First-principles data

crystal; case; functional; remark; result
Ru(0001), with a quarter layer of O in hcp hollows (2×2); "surface Ru atom (bonded to 9 Ru, and to O of the adsorbate; 1.2 Å below the adsorbate-free surface's top heavy atom) beside intact adsorbed HCOOH, coverage 0.99 per nm²"; r2SCAN ΔSCF on r2SCAN+rVV10 geometries; -; "Ru 3d5/2 BE (vs. EF, one-point calibration to experiment) 279.73 eV; Ru 3d5/2 CLS relative to the substrate component -0.26 eV; Ru 3d5/2 XPS shift due to initial-state effects, measured from the substrate's own peak -0.22 eV; Ru 3d5/2 core-level shift from the substrate line (final-state part only) -0.04 eV"
clean RuAl(110); "surface Ru atom (bonded to 6 Al and 4 Ru, and to O and Mo of the adsorbate; 0.1 Å below the adsorbate-free surface's top heavy atom) beside reacted MoO2Cl2 (split into Cl2MoO (on Al and Ru) and O (on Al and Ru)), adsorbate coverage of 1.00 per nm²"; r2SCAN ΔSCF on r2SCAN+rVV10 geometries; "its lab check passed, but had no case like this; its calibration, in a metal, may not carry over; other products may be lower"; Ru 3d5/2 BE (vs. EF, one-point calibration to experiment) 279.53 eV